Y2O2(SO4) (yttrium oxysulfate) (C2/c, #15) by DFT-r2SCAN (remark: without LO-TO splitting) -> highest Γ-point phonon frequency 1178 cm-1
BaAu2S2 (I41/amd, #141) by r²SCAN+rVV10 -> formation energy per atom -1.1 eV atom⁻¹
TlIn3I4 (Pmm2, #25) by r²SCAN+rVV10 -> volumetric mass density 5.98 g/cc, energy relative to competing phases 2 meV atom⁻¹, crystal binding energy relative to isolated atoms 2.58 eV atom⁻¹
Na3LuF6 (Cm, #8) by r²SCAN, of the electrons alone, at long wavelengths -> refractive index anisotropy (Δn) 0.022, refractive index n 1.427
BaHfN2 (P4/nmm, #129) by DFT-r2SCAN -> energy separation between the highest and second-highest valence bands at the VBM k-point 0.00 eV, minimum vertical separation between the two lowest conduction bands near the CBM 0.10 eV, smallest separation ΔE_min to the next band for near-edge hole states 0.00 eV, energy separation between the CBM and the opposite-spin conduction band edge 0.00 eV, absolute VBM offset between spin channels 0.00 eV
CsGeI2Br (Pc, #7) by r²SCAN+rVV10 -> net spin moment 0.0 μB/atom
MgAl2Te2S2 (R-3m) by r²SCAN+rVV10 -> CBM effective mass 0.37 m0
LiMgBO3 (lithium magnesium borate) (P213, #198) by DFT-r2SCAN -> net spin moment 0.0 μB/atom
MgH2 (P-3m1) by DFT-r2SCAN -> volumetric mass density 1.21 g/cc, energy relative to competing phases 71 meV atom⁻¹, crystal binding energy relative to isolated atoms 2.32 eV atom⁻¹ [expt.: MgH2 (P42/mnm): cohesive energy = 2.27 eV per atom; MgH2 (β, rutile, P42/mnm): density = 1.42 g/cm³ (from unit cell)]
Tl2InTaS4 (I-42m, #121) by r²SCAN+rVV10 -> net spin moment 0.0 μB/atom
KMg2Zn2As3 (P-4m2, #115) by DFT-r2SCAN -> net spin moment 0.0 μB/atom
LaAgTa2O7 (I-4m2) by r²SCAN, of the electrons alone, at long wavelengths -> refractive index n 2.085, refractive index anisotropy (Δn) 0.029